Simulation summary

When tetragonal HfW (No. 129) is calculated with PBEsol, the electrical resistivity at 300 K is 37 micro-ohm cm. We ran SevenNet-0 (machine-learned potential) on rhombohedral Cd$_{2}$Fe$_{3}$Si (No. 166) (+2.4% biaxial strain in (0001), no Poisson relaxation) and found that its wavenumber of the lowest-lying optical phonon at the Brillouin zone centre (negative if imaginary) is 68.44 cm-1. When tetragonal BeHg$_{4}$Se$_{5}$ (No. 82) ((001) in-plane biaxial strain of +2%) is calculated with r²SCAN, the wavenumber of the lowest-lying optical phonon at the Brillouin zone centre (negative if imaginary) is 22.10 cm-1. We ran PBEsol+SOC on cubic GaPdRuZn (No. 216) and found that its DOS within ~0.2 eV of E$_{F}$ is 0.350 states/eV per atom and its average electron speed at the Fermi level is 6.100 10⁵ m/s. We ran MACE-MPA-0 (machine-learned potential) on orthorhombic PdSn$_{4}$ (No. 68) and found that its wavenumber of the lowest-lying optical phonon at the Brillouin zone centre (negative if imaginary) is 35.64 cm-1. When orthorhombic Ag$_{2}$F$_{3}$Rb (No. 71) is calculated with LDA, the formation energy is -1.7 eV atom⁻¹. We ran HSE06+D3 on hexagonal At$_{2}$HLu (No. 194) and found that its calculated E$_{g}$^dir is 3.616 eV. When monoclinic ZnPb<sub>3</sub>STe<sub>2</sub>Se (Pm) is calculated with HSE06, the atomic volume is 31 Å^3/atom. When monoclinic KNaO$_{4}$Zn$_{3}$ (No. 8) is calculated with MACE-MPA-0 (machine-learned potential) (remark: without LO-TO splitting), the highest optical phonon frequency at Γ is 575 cm-1. When tetragonal RhRuZr$_{4}$ (No. 123) is calculated with SevenNet-0 (machine-learned potential), the atomic volume is 20 Å^3/atom. When rhombohedral MgSe$_{3}$Te$_{2}$Zn$_{4}$ (No. 160) ((0001) in-plane biaxial strain of +2%) is calculated with r2SCAN+rVV10, the strain energy per atom is 6.677 meV atom⁻¹ and the average in-plane normal stress (+ tensile, − compressive) is 2.031 GPa. When orthorhombic AlAs$_{3}$In$_{3}$P (No. 25) is calculated with HSE06, the maximum distance from P to its first-shell neighbors is 2.573 Å.